Calculated properties

At the DFT (PBEsol) level, Cd<sub>3</sub>SeTe<sub>2</sub> [I-4m2] (biaxially strained by +0.8% in the (001) plane) shows an energy relative to the unstrained cell of 0.436 meV/atom and a mean in-plane stress, positive in tension of 0.322 GPa. At the MACE-MPA-0 (machine-learned potential) level, Ru2Co2PtAl5 [P4mm] (+2.4% uniaxial strain along [001]) shows an energy relative to the unstrained cell of 4.826 meV/atom and a uniaxial stress, positive in tension of 4.696 GPa. At the BKS (force field) level, β-quartz silicon dioxide (+1% uniaxial strain parallel to [0001]) shows an energy relative to the unstrained cell of 0.450 meV/atom and a uniaxial stress, positive in tension of 1.058 GPa. According to PET-OMat-S (machine-learned potential), Ta2WMo2 [I4mm] (+1.5% biaxial strain in the (001) plane) has an energy relative to the unstrained cell of 9.324 meV/atom and a mean in-plane stress, positive in tension of 5.869 GPa. At the DFT-LDA level, Hg2ZnTe3 [Imm2] (-0.75% biaxial strain in the (010) plane) shows an energy relative to the unstrained cell of 0.892 meV/atom and a mean in-plane stress, positive in tension of -0.619 GPa. According to PET-MAD-S 1.6+D3(BJ) (machine-learned potential), In<sub>2</sub>GeSiO<sub>7</sub> [Cm] (biaxially strained by -0.75% in the (001) plane) has an energy relative to the unstrained cell of 0.738 meV/atom and a mean in-plane stress, positive in tension of -1.258 GPa. At the DFT (PBEsol) level, Be3CdO4 [Pm] (+3% biaxial strain in the (001) plane, other dimensions held) shows an energy relative to the unstrained cell of 17.61 meV/atom and a mean in-plane stress, positive in tension of 9.695 GPa. According to DFT (PBEsol), GaInO<sub>3</sub> [R32] (+1.5% uniaxial strain parallel to [0001]) has an energy relative to the unstrained cell of 1.424 meV/atom and a uniaxial stress, positive in tension of 2.983 GPa. At the PET-OMat-S (machine-learned potential) level, spinel copper cobalt sulfide (biaxially strained by +0.8% in the (001) plane) shows an energy relative to the unstrained cell of 0.817 meV/atom and a mean in-plane stress, positive in tension of 1.076 GPa. According to CHGNet 0.3.0+D3(BJ) (machine-learned potential), Si<sub>3</sub>GeN<sub>4</sub>SeO [P1] ((100) biaxial strain, ε<sub>∥</sub> = +1.5%, ε<sub>⊥</sub> = 0) has an energy relative to the unstrained cell of 3.988 meV/atom and a mean in-plane stress, positive in tension of 3.357 GPa. According to DFT (PBEsol), titania (TiO<sub>2</sub>) [P3<sub>2</sub>21] (biaxially strained by +2.4% in the (0001) plane) (remark: doubtful: it includes the strain energy of another functional's geometry) has an energy relative to the unstrained cell of 7.869 meV/atom. At the PET-OMat-S (machine-learned potential) level, Zn2SnGeN4 [Pc] (-0.5% biaxial strain in the (010) plane) shows an energy relative to the unstrained cell of 0.588 meV/atom and a mean in-plane stress, positive in tension of -1.436 GPa. At the PBE+D3 level, wurtzite gallium(III) phosphide [P6<sub>3</sub>mc] (biaxially strained by -0.75% in the (0001) plane) shows an energy relative to the unstrained cell of 1.446 meV/atom and a mean in-plane stress, positive in tension of -1.486 GPa. According to DFT (PBEsol), ordered Hf<sub>0.25</sub>Zr<sub>0.25</sub>Ti<sub>0.5</sub>O<sub>2</sub> [C222] (biaxially strained by +1.5% in the (001) plane) has an energy relative to the unstrained cell of 3.277 meV/atom and a mean in-plane stress, positive in tension of 2.897 GPa. According to PET-OMAD-S (machine-learned potential), Pb2GaSbO6 [P4/mmm] (-1% biaxial strain in the (100) plane) has an energy relative to the unstrained cell of 2.380 meV/atom and a mean in-plane stress, positive in tension of -3.105 GPa. At the MACE-MPA-0 (machine-learned potential) level, WMo<sub>6</sub> [R-3] ((0001) biaxial strain, ε<sub>∥</sub> = -3%, ε<sub>⊥</sub> = 0) shows an energy relative to the unstrained cell of 70.49 meV/atom and a mean in-plane stress, positive in tension of -26.35 GPa. At the EAM (force field) level, Ni3Fe [R-3m] (+0.5% biaxial strain in the (11-20) plane) shows an energy relative to the unstrained cell of 0.740 meV/atom and a mean in-plane stress, positive in tension of 2.196 GPa. According to PET-OMat-S (machine-learned potential), K2SbNbO6 [Pmm2] (-1% biaxial strain in the (100) plane) has an energy relative to the unstrained cell of 2.702 meV/atom and a mean in-plane stress, positive in tension of -3.376 GPa. According to DFT (PBE), CdZn<sub>2</sub>S<sub>3</sub> [Imm2] (biaxially strained by -0.5% in the (100) plane) has an energy relative to the unstrained cell of 0.628 meV/atom and a mean in-plane stress, positive in tension of -0.591 GPa. At the MACE-MPA-0+D3(BJ) (machine-learned potential) level, Ga<sub>6</sub>P<sub>3</sub>As<sub>2</sub>Sb [Cm] (biaxially strained by +2% in the (010) plane) shows an energy relative to the unstrained cell of 7.678 meV/atom and a mean in-plane stress, positive in tension of 2.695 GPa. According to PET-MAD-S 1.6 (machine-learned potential), ZrTaWSi<sub>6</sub> [P2] (-1.5% uniaxial strain parallel to [010]) has an energy relative to the unstrained cell of 3.766 meV/atom and a uniaxial stress, positive in tension of -5.524 GPa. At the r2SCAN meta-GGA level, trititanium aluminide (Ti<sub>3</sub>Al) [P6<sub>3</sub>/mmc] (shear strain of +1.2% between the [0001] and [1-100] directions) shows an energy relative to the unstrained cell of 0.502 meV/atom and a shear stress of 0.827 GPa. According to PET-OMAD-S (machine-learned potential), In2GaAlN4 [P3m1] (+1.5% biaxial strain in the (11-20) plane, other dimensions held) has an energy relative to the unstrained cell of 6.740 meV/atom and a mean in-plane stress, positive in tension of 5.254 GPa. At the r2SCAN+D3(BJ) level, CaFCl [P4/nmm] (biaxially strained by -1.5% in the (001) plane) shows an energy relative to the unstrained cell of 2.283 meV/atom and a mean in-plane stress, positive in tension of -1.316 GPa. At the PBE+D3(BJ) level, ordered MoS<sub>0.25</sub>Se<sub>1.25</sub>Te<sub>0.5</sub> [P3m1] (biaxially strained by +1.6% in the (0001) plane) shows an energy relative to the unstrained cell of 6.246 meV/atom and a mean in-plane stress, positive in tension of 3.173 GPa. According to PET-OMat-S (machine-learned potential), Sn2Si4C5Ge [P3m1] (-1.5% biaxial strain in the (0001) plane) has an energy relative to the unstrained cell of 5.425 meV/atom and a mean in-plane stress, positive in tension of -4.136 GPa. According to rigid-ion Morse (force field), Ba2SnTiO6 [Fm-3m] (-1% uniaxial strain along [110]) has an energy relative to the unstrained cell of 1.015 meV/atom and a uniaxial stress, positive in tension of -2.432 GPa. At the DFT (PBE) level, HfMoN<sub>2</sub> [P-3m1] (biaxially strained by -0.8% in the (10-10) plane) shows an energy relative to the unstrained cell of 2.847 meV/atom and a mean in-plane stress, positive in tension of -5.179 GPa. According to PET-OMAD-S (machine-learned potential), diplatinum silicide (Pt<sub>2</sub>Si) [I4/mmm] (biaxially strained by +0.5% in the (001) plane) (remark: doubtful) has an energy relative to the unstrained cell of 0.393 meV/atom and a mean in-plane stress, positive in tension of 0.888 GPa. According to AM05, ordered Cd<sub>0.5</sub>Zn<sub>0.5</sub>F<sub>2</sub> [Cmmm] (-1% uniaxial strain parallel to [100]) has an energy relative to the unstrained cell of 0.385 meV/atom and a uniaxial stress, positive in tension of -0.940 GPa. According to MACE-MPA-0 (machine-learned potential), RhCo<sub>6</sub>Ni<sub>5</sub> [P3m1] (+1.6% uniaxial strain parallel to [0001]) has an energy relative to the unstrained cell of 2.774 meV/atom and a uniaxial stress, positive in tension of 4.867 GPa. At the PBE+D3(BJ) level, BiSb<sub>3</sub>Se<sub>2</sub>Te<sub>4</sub> [R3m] (biaxially strained by -4.5% in the (0001) plane) shows an energy relative to the unstrained cell of 32.13 meV/atom and a mean in-plane stress, positive in tension of -3.907 GPa.